(001) face of silicon (2×1 structure, rest of the surface covered with H), band of the antisymmetric deformation of SiH3 bonded to Si (2 modes per cell) at the reacting site after the step Si2H6(g) → Si2H5* + H* (at the two atoms of one dimer (bare Si and bare Ge)), A_cell = 2.4 nm² / r2SCAN+rVV10 (remark: not checked against measurements; the product may have lower forms) / absolute IR intensity A per cell (E-field perpendicular to the surface) 37 km/mol
pristine α-Al₂O₃(11̄02), ordered monolayer of the thiol C18H38S (R-SH → RS* + H*, R = octadecyl, H* on a surface anion), Γ = 2.74 molecules nm⁻², 2/cell / BEEF-vdW on rev-vdW-DF2 geometries (remark: not checked against measurements) / reaction energy per molecule relative to the uncoated surface and gas-phase molecules (negative = favorable) -2.14 eV
monoclinic HfO2 in P21/c, Sr on Hf's site next to interstitial Li, charge 0, spin 1/2, about C1 symmetry / PBEsol on HSE06 geometries (remark: this charge is never the stable one) / N↑ − N↓ summed over all Hf atoms -0.02 electrons / N↑ − N↓ summed over all Li atoms 0.00 electrons / N↑ − N↓ summed over all O atoms 1.01 electrons / N↑ − N↓ summed over all Sr atoms 0.01 electrons
OH-terminated α-cristobalite SiO₂(101) with 4.9 single Si-OH groups per nm², band of the Si-O stretch of O bonded to Hf and Si (mixed with the Hf-O stretch of O bonded to Hf and Si; one mode per cell) at the reacting site before the step O-HfCl3* + H → O-HfCl2* + HCl (earlier: HfCl4 binds at O-H and loses Cl as HCl), A_cell = 1.6 nm² / rev-vdW-DF2 (remark: such values missed their lab check in r2SCAN+rVV10) / ν̃_harm 997 cm⁻¹